Simulation summary

ordered Mg₀.₅Zn₀.₅S in P-4m2 (+1.5% equibiaxial strain in (001)) was studied in GW (G0W0@HSE06), where its theoretical lowest direct bandgap equals 4.512 eV.
Ca₂IrPdZn in Imm2 was studied in r2SCAN, where its volume equals 20.7 A^3/atom.
Cu₂CdSiTe₄ in C2 was studied in r2SCAN, where its theoretical electronic band gap equals 0.69 eV.
MnPtP in P4/nmm was studied in BEEF-vdW, where its total magnetic moment per atom equals 0.70 μB per atom.
MnFeSn in Pnma was studied in HSE06, where its total magnetic moment per atom equals 2.14 μB per atom.
Within HSE06, Ag4Si2TeSe5 in Cm is found to have a theoretical electronic band gap of 0.80 eV.
Mg3Pt3Zn2 in Immm (+1.5% biaxial strain in the (001) plane, other dimensions held) was studied in PBEsol, where its electronic DOS in a window of about ±0.2 eV centered on the Fermi energy equals 0.263 states/eV per atom, its E_strained − E_unstrained equals 5.463 meV per atom and its average in-plane normal stress (+ tensile, − compressive) equals 3.837 GPa.
Fe₃Ge in Pm-3m (+1% uniaxial deformation along [001]) was studied in LDA, where its orbital magnetic moment of the most magnetic element equals 0.076 Bohr magnetons, its E_strained − E_unstrained equals 0.157 meV per atom and its uniaxial stress (tension positive) equals 0.980 GPa.
Rh6CuNiAl4 in I4/mmm (-2.4% biaxial strain in the (001) plane) was studied in PBEsol, where its volume equals 12.6 A^3/atom.
Within PBEsol, YOH in F-43m (constrained to the LaOH lattice) is found to have a mean nearest-neighbour distance of 2.432 Å and an average distance from the Y site to its 8 nearest neighbors of 2.432 Å.
Within TM, InAl₂P₃ in C2/m (at 0.5 GPa) (remark: doubtful) is found to have an electron effective mass of 0.24 m₀.
CuCoCl₃I in P1 was studied in r2SCAN, where its total magnetic moment per atom equals 0.67 μB per atom.
Within PET-OMAD-S (machine-learned potential), CsRbBi₃ in Fmmm (remark: without LO-TO splitting) is found to have a highest optical phonon frequency at Γ of 130 1/cm.
Rb₂ZrClBr₅ in I4mm was studied in PET-OMAD-S (machine-learned potential), where its volume equals 32.6 A^3/atom.
Li₃VO₄ (trilithium vanadate) in P2/c (-2% uniaxial deformation along [010]) was studied in r2SCAN, where its electron effective mass equals 3.30 m₀.
Within HSE06, Au₂NiSn in P4/nmm (remark: doubtful: it relaxed to a cell whose proportions differ from the given one's by over 8%) is found to have an E_form of -0.08 eV per atom.
Within rev-vdW-DF2, GeSbTe₃ in R3m (+3% equibiaxial strain in (0001)) is found to have an electronic DOS in a window of about ±0.2 eV centered on the Fermi energy of 0.725 states/eV per atom and an average in-plane normal stress (+ tensile, − compressive) of 0.919 GPa.
SnPb₄Se₅ in R-3m (-1.2% uniaxial deformation along [1-100]) was studied in r2SCAN, where its E_strained − E_unstrained equals 0.794 meV per atom and its uniaxial stress (tension positive) equals -0.703 GPa.
MgPd₄Au₄ in I4/mmm was studied in vdW-DF2 (remark: doubtful: it includes the strain energy of another functional's geometry), where its E_form equals -0.18 eV per atom.
Within HSE06, Y₅Ti₃N₈ in R-3m is found to have a volume of 12.3 A^3/atom.
Mn2CoMg in F-43m was studied in PBEsol (remark: not the ground state), where its volume equals 13.0 A^3/atom.
Within PET-OMat-S (machine-learned potential), FeSnAl in I4mm is found to have a volume of 16.0 A^3/atom.
Within PET-OMAD-S (machine-learned potential), Na2AgRhCl6 in Fm-3m is found to have a softest optical mode frequency at q = 0 (negative if unstable) of -93.01 1/cm.
Within r2SCAN, AgAu₂Al₃In in Amm2 (constrained to the AgCu₂Al₃In lattice) is found to have a mean nearest-neighbour distance of 2.758 Å and an average distance from the Au site to its 12 nearest neighbors of 2.801 Å.